Computed values

| Compound | Symmetry | Case | Method | Remark | Result |
|---|---|---|---|---|---|
| Pb2FeBiO6 | C2/m | (010) surface, 11.3 Å film | DFT-PBEsol | not the ground state | electron affinity 5.04 eV |
| tetragonal Ti2Au | I4/mmm, no. 139 | - | DFT-PBEsol | - | lowest optical phonon at the zone centre (negative if imaginary) 125.1 cm⁻¹ |
| tetragonal Zr2NbPd | P4/mmm, no. 123 | - | DFT-HSE06 | - | computed band gap 0.00 eV |
| Ag2SnTe3 | Cc | - | MACE-MPA-0 (machine-learned potential) | - | bulk modulus 33 GPa |
| defect stannite ZnGa2Se4 | I-42m | Si substituting for Ga, 1 in 10 | vdW-DF3-opt1 | doubtful: it includes the strain energy of another functional's geometry | substitution energy 1.64 eV |
| rhombohedral Al3C | R-3m, no. 166 | - | TASK | - | density of states within about 0.4 eV of the Fermi level 0.211 states/eV per atom |
| orthorhombic YMnGe | Pnma, no. 62 | neutral vacant yttrium site, 24-atom cell, from the pure elements | DFT-HSE06 | doubtful: it includes the strain energy of another functional's geometry | formation energy 2.80 eV |
| zinc metagermanate ilmenite | - | cobalt at the zinc position, 25% Co | PBEsol+DMFT | - | largest lasting moment of a d shell in the paramagnet 2.881 μB; largest instantaneous moment of a d shell 2.903 μB |
| Zn2SiO4-V | Imma | Ag substituting for Zn (site 2 of 3), 1 in 8 | r²SCAN+rVV10 | - | net spin moment of the cell 1 μB; largest spin moment on one atom 0.468 μB |
| (10-10)-oriented rhombohedral CaPd4Ga2Al surface | R-3m, no. 166 | 5.0 Å film | r²SCAN+D3(BJ) | doubtful: it includes the strain energy of another functional's geometry | surface energy 1.38 J/m² |
| (1 0 0)-oriented orthorhombic Pt5Zn2Al surface | Pbam, no. 55 | 13.5 Å film | DFT-HSE06 | - | work function 4.92 eV |
| orthorhombic HfPdAu2 | Pmmn, no. 59 | neutral vacant gold site, 32-atom cell, from the pure elements | DFT-HSE06 | doubtful: it includes the strain energy of another functional's geometry | formation energy 1.76 eV |
| cubic Cr12CoRu3 | Fm-3, no. 202 | - | DFT-r2SCAN | - | density of states within about 0.4 eV of the Fermi level 1.213 states/eV per atom; energy of mixing from Cr3Ru and Cr3Co in the Pm-3n structure 11.77 meV/atom |
| orthorhombic Ta5GaB2 | Fmmm, no. 69 | nitrogen at the boron position, 1 in 8 | r²SCAN+D3(BJ) | - | substitution energy 0.51 eV |
| tetragonal LiPdH | P4/mmm, no. 123 | neutral vacant hydrogen site, 48-atom cell, from the pure elements | DFT-r2SCAN | - | formation energy 0.17 eV |
| Ta4Nb5 | I4/mmm | (100) surface, 19.7 Å film | DFT-r2SCAN | - | surface energy 2.56 J/m² |